Computed values

With DFT-PBEsol, we obtain for AlTiPt6 [P4/mmm] a lowest optical phonon at the zone centre (negative if imaginary) of 87.01 cm⁻¹, a resistivity from phonons at 300 K (in the basal plane) of 27.79 μΩ cm, a resistivity from phonons at 300 K (along c) of 26.98 μΩ cm, an electron-phonon coupling constant λ of 0.240 and an electrons' mean free path at 300 K of 7.009 nm.
With AM05, we obtain for the magnesium oxide MgO₂ [Pa3̄] (-1.5% uniaxial strain along [001]) a lowest optical phonon at the zone centre (negative if imaginary) of 217.6 cm⁻¹.
Calculations on the Ti-Al compound TiAl₂ [P6₂22] (on the lattice of TiSi2) with DFT-PBEsol yield a lowest optical phonon at the zone centre (negative if imaginary) of -151.5 cm⁻¹.
With PET-MAD-S 1.6 (machine-learned potential), we obtain for Cd1 Hg1 S1 Se1 [R3m] a lowest optical phonon at the zone centre (negative if imaginary) of 27.33 cm⁻¹, a mean lattice thermal conductivity at 300 K of 1.183 W/(m K), a lattice thermal conductivity across the c axis at 300 K of 1.319 W/(m K), a lattice thermal conductivity along the c axis at 300 K of 0.911 W/(m K) and a mean lattice thermal conductivity at 300 K with a single isotope of each element of 1.191 W/(m K).
With MACE-MPA-0 (machine-learned potential), we obtain for Na3InP2 [Ibam] a lowest optical phonon at the zone centre (negative if imaginary) of -35.41 cm⁻¹.
Calculations on Sn4S2Se5Te [P3m1] with rVV10 yield a lowest optical phonon at the zone centre (negative if imaginary) of 15.48 cm⁻¹.
Calculations on the Ba-In-Ga compound BaIn₂Ga₂ [I4/mmm] (at 2 GPa) with PET-OMat-S (machine-learned potential) yield a lowest optical phonon at the zone centre (negative if imaginary) of 53.89 cm⁻¹.
With DFT-PBEsol, we obtain for the titanium vanadium nitride TiVN [P4/nmm] a lowest optical phonon at the zone centre (negative if imaginary) of 188.6 cm⁻¹.
Calculations on Hg4 Mg1 S3 Te2 [R3m] with DFT-r2SCAN yield a lowest optical phonon at the zone centre (negative if imaginary) of 15.73 cm⁻¹.
With PET-MAD-S 1.6 (machine-learned potential), we obtain for ordered Cs₀.₄Li₀.₆At [C2/m] (remark: doubtful: it relaxed to a cell whose proportions differ from the given one's by over 8%) a lowest optical phonon at the zone centre (negative if imaginary) of -37.46 cm⁻¹.
Calculations on Zr2Ta2SiGe [Imma] with PET-OMAD-S (machine-learned potential) yield a lowest optical phonon at the zone centre (negative if imaginary) of 49.42 cm⁻¹.
With DFT (LDA), we obtain for the manganese telluride MnTe₂ [P6₃/mmc] (remark: not the ground state) a lowest optical phonon at the zone centre (negative if imaginary) of 29.17 cm⁻¹.
Calculations on ordered Sn₀.₅Ge₁.₅O₃ [R3] (at 1.5 GPa) with rVV10 yield a lowest optical phonon at the zone centre (negative if imaginary) of 123.3 cm⁻¹.
With DFT-PBEsol, we obtain for Cd5 Mg1 S4 Te2 [P3m1] a lowest optical phonon at the zone centre (negative if imaginary) of 20.07 cm⁻¹.
Calculations on the strontium zinc cadmium fluoride SrZnCdF₆ [P312] (+2% biaxial strain in the (0001) plane) with DFT-r2SCAN yield a lowest optical phonon at the zone centre (negative if imaginary) of 54.49 cm⁻¹, a mean electronic relative permittivity of 2.210, a long-wavelength refractive index (mean over directions) of 1.486 and a birefringence (extraordinary less ordinary index) of -0.049.
With DFT-PBEsol, we obtain for Mg2La2Ag3AuAl2 [C2] a lowest optical phonon at the zone centre (negative if imaginary) of 53.26 cm⁻¹.
Calculations on Ge4 S1 Se4 Sn1 [R3m] (-2% uniaxial strain along [0001]) with DFT-PBEsol (remark: doubtful: it relaxed to a cell whose proportions differ from the given one's by over 8%) yield a lowest optical phonon at the zone centre (negative if imaginary) of 44.27 cm⁻¹.
With PET-OMAD-S (machine-learned potential), we obtain for Ag2CdSiSe3Te [Cm] a lowest optical phonon at the zone centre (negative if imaginary) of 30.17 cm⁻¹.
With SevenNet-l3i5 (machine-learned potential), we obtain for Zr2PdGa [P4/mmm] (remark: doubtful: it relaxed to a cell whose proportions differ from the given one's by over 8%) a lowest optical phonon at the zone centre (negative if imaginary) of 66.58 cm⁻¹.
With PET-MAD-S 1.6 (machine-learned potential), we obtain for the strontium mercury indium germanide SrHgIn₂Ge [I4mm] a lowest optical phonon at the zone centre (negative if imaginary) of 31.86 cm⁻¹.
Calculations on ordered In₀.₅Ga₀.₅N [Cm] with DFT-PBEsol yield a lowest optical phonon at the zone centre (negative if imaginary) of 88.72 cm⁻¹.
Calculations on wolframite-type MgWO4 [P2/c] (+2% biaxial strain in the (001) plane, other dimensions held) with DFT-r2SCAN yield a lowest optical phonon at the zone centre (negative if imaginary) of 87.16 cm⁻¹.
Calculations on Fr2 Ga2 O1 P2 [C2/m] with DFT-PBEsol yield a lowest optical phonon at the zone centre (negative if imaginary) of 39.41 cm⁻¹.
Calculations on the strontium gold antimonide Sr₂AuSb [P4/mmm] with vdW-DF3-opt2 yield a lowest optical phonon at the zone centre (negative if imaginary) of 30.41 cm⁻¹.
With DFT-PBEsol, we obtain for Ga4Sb3P [P-43m] (-3% uniaxial strain along [111]) a lowest optical phonon at the zone centre (negative if imaginary) of 53.71 cm⁻¹.
With DFT-HSE06, we obtain for the Co-Hf-Ga compound Co₂HfGa [P4/mmm] (+3% biaxial strain in the (001) plane, other dimensions held) a lowest optical phonon at the zone centre (negative if imaginary) of 93.00 cm⁻¹.
Calculations on the silver zinc iodide Ag₂ZnI₄ [P4̄2m] with DFT-r2SCAN yield a lowest optical phonon at the zone centre (negative if imaginary) of 25.91 cm⁻¹, a mean electronic relative permittivity of 4.341, a long-wavelength refractive index (mean over directions) of 2.084 and a birefringence (extraordinary less ordinary index) of 0.018.
Calculations on Br1 C2 N1 O1 [P1̄] (at 4.5 GPa) with HSE06+D3 yield a lowest optical phonon at the zone centre (negative if imaginary) of 55.33 cm⁻¹.
Calculations on the lithium gallium rhodium oxide Li₂GaRhO₄ [P2/m] with DFT-PBEsol yield a lowest optical phonon at the zone centre (negative if imaginary) of 163.8 cm⁻¹, a mean electronic relative permittivity of 5.153 and a long-wavelength refractive index (mean over directions) of 2.270.
With PET-MAD-S 1.6 (machine-learned potential), we obtain for the Mg-Sc-Pt-Ga compound MgScPt₂Ga₂ [P3̄m1] a lowest optical phonon at the zone centre (negative if imaginary) of 28.95 cm⁻¹.
With DFT-PBEsol, we obtain for ordered Ta₀.₆₂₅Nb₀.₃₇₅ [P4/mmm] a lowest optical phonon at the zone centre (negative if imaginary) of 37.62 cm⁻¹, a resistivity from phonons at 300 K (in the basal plane) of 15.46 μΩ cm, a resistivity from phonons at 300 K (along c) of 16.80 μΩ cm, an electron-phonon coupling constant λ of 1.054 and an electrons' mean free path at 300 K of 2.994 nm.
With DFT-PBEsol, we obtain for HfPdAgAl [F-43m] a lowest optical phonon at the zone centre (negative if imaginary) of 99.96 cm⁻¹.